{"formula": "barium-doped Hf0.25Zr0.75O2 in the polar Pca2_1 phase, Ba on 3.12% of cation sites with compensating V_O on 1.56% of O sites", "case": "stress-free, one quasi-random Zr24Hf7BaO63 cell", "xc": "r²SCAN+rVV10", "density ρ [g/cm^3]": 6.990, "effective IR-active phonon frequency [1/cm]": 301}
{"formula": "wurtzite GaN", "sg": "P63mc", "case": "B on Ga's site next to S on N's site, charge +1, Cs symmetry, local vibrational mode: the 7th highest of 8, mostly of atoms other than the defect's B, in a phonon gap", "xc": "r2SCAN", "fraction of the mode's kinetic energy on one S atom 2.09 Å from the defect B atom": 0.66, "modal KE fraction (nearby Ga, higher value of 2)": 0.10, "fraction of the mode's kinetic energy on one N atom 1.60 Å from the defect B atom": 0.04, "modal KE fraction (nearby Ga, lower value of 2)": 0.04, "KE(defect B)/KE(mode)": 0.03, "fraction of the mode's kinetic energy on one N atom 1.59 Å from the defect B atom": 0.02}
{"formula": "gaseous Rh(CNMe)", "case": "name: (methyl isocyanide)rhodium", "xc": "binary-encounter-Bethe (BEB) theory on G0W0 levels//ωB97X-D3(BJ)", "remark": "not checked against measurements", "σ_max (total electron-impact ionization) [Å²]": 15.9, "electron energy at which the ionization cross section peaks [eV]": 70}
{"formula": "reaction Al(C2H5)3* → Al(C2H5)2* + C2H5* on Al/Ni-terminated NiAl(110) precovered with 2.4 dmap per nm²", "case": "1.64 nm² cell, dmap: 1-dimethylamino-2-propoxide", "xc": "optB88-vdW//rev-vdW-DF2", "remark": "the same calculation in rev-vdW-DF2 missed its lab check on clean surfaces' barriers; the layer has a lower arrangement that the search missed; the saddle has no imaginary mode on a rigid slab; any barrier to entering the layer is left out", "energy of the activated complex relative to the reactant in the gas phase [eV]": -0.08}